Calculated properties

When ZrMn (space group Fd-3m) is calculated with DFT (r2SCAN), the electric field gradient (EFG) Vzz at zirconium nuclei is 7.49 ×10²¹ V/m², the ηQ(Zr) is 0.84, the absolute value of eQV_zz/h at the zirconium nucleus is 31.9 MHz and the Zr NQR frequency ν_NQR (highest line) is 8.65 MHz.
We ran r2SCAN+rVV10 on InPoI (space group P2₁/c) and found that its electric field gradient (EFG) Vzz at iodine nuclei is 46.6 ×10²¹ V/m², its ηQ(I) is 0.08, its absolute value of eQV_zz/h at the iodine nucleus is 775 MHz and its I NQR frequency ν_NQR (highest line) is 232 MHz.